Formula, Space group, Case, Method, Remark, Result
Pt2Mo-type MoNi2, "Immm, no. 71", -4.5% biaxial strain in the (001) plane, r2SCAN, without LO-TO splitting, top optical phonon 297 cm⁻¹
LiAgF2, "P63/mmc, no. 194", -, PET-MAD-S 1.6 (machine-learned potential), -, energy of formation -2.17 eV per atom
MoRu4Co, "R3, no. 146", -0.8% biaxial strain in the (0001) plane, PET-OMat-S (machine-learned potential), -, "energy relative to the unstrained cell 3.057 meV/atom; mean in-plane stress, positive in tension -4.577 GPa"
Sn4SiGe3, "P3m1, no. 156", -, optB88-vdW, -, volume 30.0 Å³ per atom
CsRbSe, "F-43m, no. 216", -, LDA, -, energy of formation -1.12 eV per atom
WSTe, "R3m, no. 160", at 4.5 GPa, r2SCAN+rVV10, -, calculated band gap 0.55 eV
ScMn2Si2, "I4/mmm, no. 139", -, r2SCAN, doubtful, bulk modulus 130 GPa
ScHfTi2N4, "P2/m, no. 10", -, PBEsol, -, volume 10.2 Å³ per atom
LaYNi8Ge2, "Immm, no. 71", -, HSE12, -, density of states within about 0.4 eV of the Fermi level 0.377 states/eV per atom
RbKMg2As2, "P4mm, no. 99", -, PBEsol, -, hole mass (harmonic mean over directions) 0.599 m_e; shear modulus (Hill average) 17.94 GPa; Young's modulus (Hill average) 44.08 GPa; elastic constant C11 67.07 GPa; elastic constant C12 8.59 GPa
LaIrCu, "Imma, no. 74", -, r2SCAN, -, resistivity at 300 K 46.7 μΩ cm
Sn2Ge3Si3, "Cm, no. 8", -, HSE06, -, hole mass (harmonic mean over directions) 0.121 m_e; energy of mixing from Ge5Si3 and Sn5Si3 in the Cm structure 16.27 meV/atom